Simulation summary

At the PBEsol level, ZrO₂ (polar orthorhombic, No. 29) doped with Sc and Nb on 6.25% and 6.25% of the cation sites respectively (unstressed, a single quasi-random Zr₂₈Sc₂Nb₂O₆₄ supercell, uniform P reversal in which polar and spacer layers trade places) (remark: not checked against measurements; another path to the same state is lower) shows a switching barrier of 94.6 meV per formula unit.
According to HSE06 on r2SCAN+rVV10 geometries, polar orthorhombic ZrO₂ with Ti substituting for 6.25% of the cations ((001) epitaxial film, biaxial strain of +1%, alloy modelled by one Zr₃₀Ti₂O₆₄ SQS, spatially uniform switching via a tetragonal structure) (remark: not checked against measurements; the tetragonal structure is distorted) has a switching barrier of 18.6 meV per formula unit.